Computed values

At the DFT (PBEsol) level, Ga2TeS2 (I41md) (remark: doubtful: the cell and its end members may not have kept one structure) shows an energy of mixing from Ga2S3 and Ga2Te3 in the I41md structure of -37.88 meV/atom.